antipolar orthorhombic Pbca ZrO₂ with a lanthanum cation fraction of 6.25% and a compensating oxygen-vacancy concentration of 1.56% of O sites, +1% biaxial strain relative to the polar phase's (001) plane, lowest-energy orientation for this phase, one Zr₃₀La₂O₆₃ SQS cell / LDA (remark: not checked against measurements) / energy relative to the polar Pca21 film -10.5 meV per formula unit
antipolar orthorhombic Pbca Hf₀.₅Zr₀.₅O₂ with a strontium cation fraction of 3.12% and a compensating oxygen-vacancy concentration of 1.56% of O sites, 0% biaxial strain relative to the polar phase's (111) plane, lowest-energy orientation for this phase, one Zr₁₆Hf₁₅SrO₆₃ SQS cell / r²SCAN+rVV10 (remark: not checked against measurements) / energy relative to the polar Pca21 film -15.3 meV per formula unit
antipolar orthorhombic Pbca Hf₀.₅Zr₀.₅O₂ with a gallium cation fraction of 12.5% and a compensating oxygen-vacancy concentration of 3.12% of O sites, +2% biaxial strain relative to the polar phase's (111) plane, lowest-energy orientation for this phase, one Hf₁₄Zr₁₄Ga₄O₆₂ SQS cell / PBEsol (remark: not checked against measurements; the polar phase is strongly distorted) / energy relative to the polar Pca21 film 39.6 meV per formula unit
antipolar orthorhombic Pbca ZrO₂ with a lutetium cation fraction of 6.25% and a compensating oxygen-vacancy concentration of 1.56% of O sites, -2% biaxial strain relative to the polar phase's (111) plane, lowest-energy orientation for this phase, one Zr₃₀Lu₂O₆₃ SQS cell / r²SCAN+rVV10 (remark: not checked against measurements) / energy relative to the polar Pca21 film -12.3 meV per formula unit
Hf₀.₅Zr₀.₅O₂ (polar orthorhombic, No. 29) doped with Al and Ta on 6.25% and 6.25% of the cation sites respectively, 0% biaxial strain relative to the polar phase's (001) plane, lowest-energy orientation for this phase, one Hf₁₄Zr₁₄Al₂Ta₂O₆₄ SQS cell / LDA (remark: not checked against measurements) / energy relative to the polar Pca21 film 0.0 meV per formula unit
N-doped m-ZrO₂ (P21/c), 3.12% of anion sites substituted, with 1.56% compensating O vacancies, epitaxially constrained to the polar phase's 0% biaxially strained (001) plane, in its own most stable orientation, Zr₃₂O₆₁N₂ cell / r²SCAN+rVV10 (remark: not checked against measurements) / energy relative to the polar Pca21 film -35.1 meV per formula unit
Pca2₁ Hf₀.₅Zr₀.₅O₂ with 6.25% Mg on cation sites, compensated by vacancies on 3.12% of O sites, 0% biaxial strain relative to the polar phase's (001) plane, lowest-energy orientation for this phase, one Hf₁₅Zr₁₅Mg₂O₆₂ SQS cell / PBEsol (remark: not checked against measurements) / energy relative to the polar Pca21 film 0.0 meV per formula unit
Hf₀.₅Zr₀.₅O₂ (Pca2₁) doped with Ti at 12.5% of the cation sublattice, -2% biaxial strain relative to the polar phase's (001) plane, lowest-energy orientation for this phase, one Hf₁₄Zr₁₄Ti₄O₆₄ SQS cell / r2SCAN (remark: not checked against measurements) / energy relative to the polar Pca21 film -10.8 meV per formula unit
Er-doped, O-deficient tetragonal Hf₀.₅Zr₀.₅O₂ (P42/nmc) with Er on 6.25% of cation sites and compensating vacancies on 1.56% of O sites, -2% biaxial strain relative to the polar phase's (111) plane, lowest-energy orientation for this phase, one Hf₁₅Zr₁₅Er₂O₆₃ SQS cell / HSE06 on r²SCAN+rVV10 geometries (remark: the same calculation in r2SCAN+rVV10 missed its lab check; the tetragonal cell is distorted, and is tetragonal only on average) / energy relative to the polar Pca21 film -3.9 meV per formula unit
monoclinic (P21/c) ZrO2 with Mg on 6.25% of the cation sites and compensating vacancies on 3.12% of the O sites, clamped to the polar phase's (001) plane at 0% biaxial strain, in its own lowest orientation, one quasi-random Zr30Mg2O62 cell / PBEsol (remark: not checked against measurements; the polar phase is strongly distorted) / energy relative to the polar Pca21 film -46.8 meV per formula unit
monoclinic (P21/c) ZrO2 with La on 6.25% of the cation sites and Nb on 6.25% of the cation sites, clamped to the polar phase's (001) plane at +2% biaxial strain, in its own lowest orientation, one quasi-random Zr28La2Nb2O64 cell / HSE06 on r²SCAN+rVV10 geometries (remark: not checked against measurements) / energy relative to the polar Pca21 film -77.6 meV per formula unit
Pca2₁ ZrO₂ with 3.12% Be on cation sites, compensated by vacancies on 1.56% of O sites, +2% biaxial strain relative to the polar phase's (001) plane, lowest-energy orientation for this phase, one Zr₃₁BeO₆₃ SQS cell / HSE06 on r²SCAN+rVV10 geometries (remark: not checked against measurements) / energy relative to the polar Pca21 film -3.8 meV per formula unit
Pca2₁ Hf₀.₅Zr₀.₅O₂ with 12.5% Y on cation sites, compensated by vacancies on 3.12% of O sites, 0% biaxial strain relative to the polar phase's (001) plane, lowest-energy orientation for this phase, one Hf₁₄Zr₁₄Y₄O₆₂ SQS cell / r2SCAN (remark: not checked against measurements) / energy relative to the polar Pca21 film 0.0 meV per formula unit
Y-doped, O-deficient tetragonal HfO₂ (P42/nmc) with Y on 6.25% of cation sites and compensating vacancies on 1.56% of O sites, +2% biaxial strain relative to the polar phase's (001) plane, lowest-energy orientation for this phase, one Hf₃₀Y₂O₆₃ SQS cell / r2SCAN (remark: the same calculation in r2SCAN+rVV10 missed its lab check; the tetragonal cell is distorted, and is tetragonal only on average) / energy relative to the polar Pca21 film 9.7 meV per formula unit
polar orthorhombic (Pca21) HfO2 with La on 6.25% of the cation sites and compensating vacancies on 1.56% of the O sites, clamped to the polar phase's (111) plane at +1% biaxial strain, in its own lowest orientation, one quasi-random Hf30La2O63 cell / LDA (remark: not checked against measurements) / energy relative to the polar Pca21 film 0.0 meV per formula unit
tetragonal (P42/nmc) ZrO2 with Er on 6.25% of the cation sites and compensating vacancies on 1.56% of the O sites, clamped to the polar phase's (001) plane at +2% biaxial strain, in its own lowest orientation, one quasi-random Zr30Er2O63 cell / r2SCAN (remark: the same calculation in r2SCAN+rVV10 missed its lab check; the tetragonal cell is distorted, and is tetragonal only on average) / energy relative to the polar Pca21 film 2.1 meV per formula unit
O-deficient monoclinic ZrO₂ (P21/c) with 3.12% of O sites vacant and uncompensated, epitaxially constrained to the polar phase's +2% biaxially strained (001) plane, in its own most stable orientation, Zr₃₂O₆₂ cell / LDA (remark: not checked against measurements) / energy relative to the polar Pca21 film -60.8 meV per formula unit
Ba-doped, O-deficient tetragonal Hf₀.₅Zr₀.₅O₂ (P42/nmc) with Ba on 6.25% of cation sites and compensating vacancies on 3.12% of O sites, 0% biaxial strain relative to the polar phase's (001) plane, lowest-energy orientation for this phase, one Hf₁₅Zr₁₅Ba₂O₆₂ SQS cell / LDA (remark: the same calculation in r2SCAN+rVV10 missed its lab check; the tetragonal cell is distorted, and is tetragonal only on average) / energy relative to the polar Pca21 film 4.1 meV per formula unit
antipolar orthorhombic Pbca HfO₂ with a scandium cation fraction of 6.25% and a compensating oxygen-vacancy concentration of 1.56% of O sites, 0% biaxial strain relative to the polar phase's (111) plane, lowest-energy orientation for this phase, one Hf₃₀Sc₂O₆₃ SQS cell / r²SCAN+rVV10 (remark: not checked against measurements) / energy relative to the polar Pca21 film -14.6 meV per formula unit
tetragonal (P42/nmc) ZrO2 with Y on 12.5% of the cation sites and compensating vacancies on 3.12% of the O sites, clamped to the polar phase's (001) plane at +2% biaxial strain, in its own lowest orientation, one quasi-random Zr28Y4O62 cell / HSE06 on r²SCAN+rVV10 geometries (remark: the same calculation in r2SCAN+rVV10 missed its lab check; a more distorted form of the stress-free polar phase is lower; the tetragonal cell is distorted, and is tetragonal only on average) / energy relative to the polar Pca21 film -18.4 meV per formula unit
Sc-doped, O-deficient tetragonal HfO₂ (P42/nmc) with Sc on 12.5% of cation sites and compensating vacancies on 3.12% of O sites, -2% biaxial strain relative to the polar phase's (111) plane, lowest-energy orientation for this phase, one Hf₂₈Sc₄O₆₂ SQS cell / PBEsol (remark: the same calculation in r2SCAN+rVV10 missed its lab check; the tetragonal cell is distorted, and is tetragonal only on average) / energy relative to the polar Pca21 film -8.6 meV per formula unit
t-phase ZrO₂ (space group P42/nmc) with 12.5 cation% Ti, 0% biaxial strain relative to the polar phase's (001) plane, lowest-energy orientation for this phase, one Zr₂₈Ti₄O₆₄ SQS cell / r²SCAN+rVV10 (remark: this method missed its lab check) / energy relative to the polar Pca21 film 8.0 meV per formula unit
Y-doped, O-deficient tetragonal HfO₂ (P42/nmc) with Y on 12.5% of cation sites and compensating vacancies on 3.12% of O sites, -2% biaxial strain relative to the polar phase's (111) plane, lowest-energy orientation for this phase, one Hf₂₈Y₄O₆₂ SQS cell / HSE06 on r²SCAN+rVV10 geometries (remark: the same calculation in r2SCAN+rVV10 missed its lab check; the tetragonal cell is distorted, and is tetragonal only on average) / energy relative to the polar Pca21 film -21.9 meV per formula unit
antipolar orthorhombic Pbca HfO₂ with a gadolinium cation fraction of 6.25% and a compensating oxygen-vacancy concentration of 1.56% of O sites, -2% biaxial strain relative to the polar phase's (001) plane, lowest-energy orientation for this phase, one Hf₃₀Gd₂O₆₃ SQS cell / HSE06 on r²SCAN+rVV10 geometries (remark: not checked against measurements) / energy relative to the polar Pca21 film -47.9 meV per formula unit